formula, space group, method, energy of formation [eV/atom]
SrTeF6, I-4, DFT (r2SCAN), -3.0
SrNiAg, Cmcm, DFT (r2SCAN), 0.0
Ca2ScAsS2, I4/mmm, r²SCAN+rVV10, -2.2
Hg2CdSe2, R-3m, DFT-PBEsol, -0.2
ZnW2O5, P3m1, DFT (r2SCAN), -2.0
MnPdPt, Pmmm, DFT (r2SCAN), -0.5
K2GeH6, Fm-3m, DFT (r2SCAN), -0.1
Mn5AgAs2, I4/mmm, r²SCAN+rVV10, -0.1
Ta2NbN5, Cmcm, DFT (r2SCAN), -1.2
Mn3Co4Pt, Amm2, DFT (r2SCAN), -0.1
ReBO4, I41/amd, hybrid DFT (HSE06), -1.6
FeScGaAlN4, P3m1, DFT (r2SCAN), -1.1